compound & case & method & remark & impurity segregation energy with respect to the substitutional position in bulk Ru (negative = attractive) [eV] \\
\hline
sulfur impurity at the (10-12)[1-210] symmetric tilt boundary in hexagonal close-packed ruthenium & substituting for Ru 1.1 Å from the boundary plane, one solute atom per 0.69 nm² & r2SCAN & this method missed its lab check & -0.58 \\